Q: What does r2SCAN give for the Ca-Mg-Ag compound Ca3Mg7Ag2 [R-3m]?
A: The average Bader charge of Ca is 1.29 e, the average Bader charge of Mg is 0.34 e and the average Bader charge of Ag is -3.14 e.

Task: estimate the r²SCAN+rVV10 result for ordered Cs0.5Na0.5GeCl3 [C2/c].
Answer: average Bader charge of Cs 0.88 e, average Bader charge of Na 0.90 e, average Bader charge of Ge 1.09 e and average Bader charge of Cl -0.66 e